We ran r2SCAN+rVV10 on rhombohedral TlSmSe2 (space group R-3m) (at a temperature of 300 K) and found that its median free path ℓ of the phonons that carry heat is 8.1 nm, its median group speed of heat-conducting phonon modes is 1.6 km/s and its median phonon scattering time for heat-carrying modes is 6.5 ps. When tetragonal Ba4Bi2O (space group I4mm) (at a temperature of 300 K) is calculated with r2SCAN+rVV10, the median free path ℓ of the phonons that carry heat is 15 nm, the median group speed of heat-conducting phonon modes is 1.5 km/s and the median phonon scattering time for heat-carrying modes is 10 ps. When orthorhombic TeO3 (space group Pnna) (at a temperature of 600 K) is calculated with r²SCAN, the median free path ℓ of the phonons that carry heat is 45 nm, the median group speed of heat-conducting phonon modes is 2.9 km/s and the median phonon scattering time for heat-carrying modes is 15 ps. We ran r²SCAN on Gd11Y5O24 (space group C2) (at 600 K) and found that its median free path ℓ of the phonons that carry heat is 64 nm, its median group speed of heat-conducting phonon modes is 2.8 km/s and its median phonon scattering time for heat-carrying modes is 17 ps.